Computed values

r2SCAN meta-GGA run on Mg2Pd8Ag (C2/m) finished: formation energy per atom = -0.3 eV/atom
r2SCAN+rVV10 run on Cs2Te2 (Pbam) finished: formation energy per atom = -1.1 eV/atom
r2SCAN meta-GGA run on B4PoO8 (C2/c) finished: formation energy per atom = -2.2 eV/atom
r2SCAN+rVV10 run on Rb6Br5F (C2/m) finished: formation energy per atom = -2.1 eV/atom
r2SCAN meta-GGA run on Y2CoPt4Ga3 (P-4m2) finished: formation energy per atom = -0.9 eV/atom
r2SCAN meta-GGA run on gadolinium disilicide (P6/mmm) finished: formation energy per atom = -0.6 eV/atom
r2SCAN+U run on UNpO4 (R-3m) finished: formation energy per atom = -3.7 eV/atom
r2SCAN+rVV10 run on ZrHI3 (Ima2) finished: formation energy per atom = -0.8 eV/atom